DFT results

## monoclinic TaWGe2Si2 (space group C2/m), (100)-oriented surface, slab thickness = 12.3 Å
PBEsol results
work function: 4.30 eV

## PtNiSi2 (space group Pmn21), (100) surface, 14.0 Å film
r2SCAN results
work function: 4.92 eV

## CdO, thin film exposing the (001) face, thickness ~7 Å, Cu replacing the outermost Cd atoms
PBE results
work function: 5.72 eV

## rock salt HfC, (001)-oriented surface, slab thickness = 20.7 Å
LDA results
work function: 4.41 eV
experiment: HfC (Fm-3m): work function 3.47 eV (298 K)

## monoclinic TiPtSe2Te2 (space group Cm), free-standing 2D crystal, 3L
rev-vdW-DF2 results
remark: doubtful
work function: 4.85 eV

## β-MoNi4, (110)-oriented surface, slab thickness = 12.2 Å
PBE results
work function: 4.54 eV

## monoclinic TaSnSe4 (space group P2/m), free-standing 2D crystal, 1L nanosheet
vdW-DF-C09 results
work function: 5.48 eV

## orthorhombic TiNiGe2 (space group Pmn21), (100)-oriented surface, slab thickness = 9.7 Å
r2SCAN results
work function: 4.36 eV

## trigonal Sc2YN3 (space group P-3m1), (10-10)-oriented surface, slab thickness = 11.3 Å
PBEsol results
work function: 3.64 eV

## hexagonal ZrWC2 (space group P-6m2), (11-20)-oriented surface, slab thickness = 6.2 Å
PBEsol results
work function: 3.79 eV

## hexagonal ordered Ta0.5Nb0.5N (space group P-6m2), (11-20)-oriented surface, slab thickness = 5.9 Å
PBE results
work function: 4.18 eV

## CaHgSb (space group P-62m), (10-10) surface, 20.7 Å film
PBEsol results
work function: 3.32 eV

## rhombohedral Co2PdNi (space group R-3m), (11-20)-oriented surface, slab thickness = 3.8 Å
PBEsol results
work function: 4.61 eV

## orthorhombic Mg2LaNi (space group Cmcm), (001)-oriented surface, slab thickness = 16.5 Å
LDA results
work function: 3.42 eV

## hexagonal MnZnO2 (space group P-6m2), (11-20)-oriented surface, slab thickness = 7.1 Å
PBEsol results
remark: not the ground state
work function: 3.45 eV

## orthorhombic NiSi (space group Pmmn), (001)-oriented surface, slab thickness = 14.0 Å
r2SCAN results
work function: 4.64 eV
experiment: NiSi (Pnma): work function 4.84 eV (approximate value)

## orthorhombic TiVO4 (space group Cmmm), (010)-oriented surface, slab thickness = 9.9 Å
PBE results
work function: 5.39 eV

## tetragonal CoCu2 (space group I4/mmm), (001)-oriented surface, slab thickness = 16.5 Å
PBE results
work function: 4.48 eV

## hexagonal RuIr (space group P-6m2), (11-20)-oriented surface, slab thickness = 9.6 Å
PBE results
work function: 4.73 eV

## tetragonal PdPb2 (space group I4/mcm), (101)-oriented surface, slab thickness = 9.1 Å
r2SCAN results
work function: 3.98 eV

## rhombohedral Zr2BC (space group R-3m), (10-10)-oriented surface, slab thickness = 3.9 Å
WC results
work function: 3.57 eV

## marcasite-type FeSe2 (space group Pnnm), (100)-oriented surface, slab thickness = 7.1 Å
LDA results
remark: doubtful
work function: 5.21 eV

## NbB2, thin film exposing the (11-20) face, ~9 Å thick
optB86b-vdW results
work function: 4.87 eV

## Fe, (111) film, about 8 Å thick
PBE results
remark: doubtful
work function: 5.12 eV